DFT results

Calculations on CuGaP in Pmm2 with r²SCAN+rVV10 yield a total magnetic moment per atom of 0.00 μB per atom.

Calculations on Sn3BN5 in Pnma with r²SCAN yield a ρ of 7.04 g/cm³ and a cohesive energy of 4.54 eV atom⁻¹.

With r²SCAN, we obtain for a HfCo3(01-18) slab in R-3m a γ_surf of 2.41 J/m2.

With HSE, we obtain for Co2Fe6V3O16(PO4) in C2 a HSE06 mean altermagnetic band splitting of 0.264 eV.